DFT results

Crystal & Symmetry & Functional & Result \\
\hline
Cu2CdGeTe2Se2 & Fmm2 & r²SCAN+rVV10 & field gradient Vzz (Se) 26.4 ×10²¹ V/m²; field gradient's asymmetry (Se) 0.06 \\
Mg16MnAl12 & R3m & DFT (r2SCAN) & mean Bader basin volume (Mg) 8.1 Å³; mean Bader basin volume (Mn) 22.4 Å³; mean Bader basin volume (Al) 34.4 Å³ \\
Ta2CP & P6_3/mmc & DFT (r2SCAN) & shear modulus 156 GPa; Young's modulus 388 GPa; Poisson ratio 0.24; density 12.5 g/cm³; hydrostatic bulk modulus 250 GPa; universal anisotropy index 0.36 \\
NaTlTeCl6 & P-31c & r²SCAN+SOC & valence spin splitting 0.00 meV; valence spin splitting coefficient α 0.00 eV Å; conduction spin splitting 0.00 meV; conduction spin splitting coefficient α 0.00 eV Å \\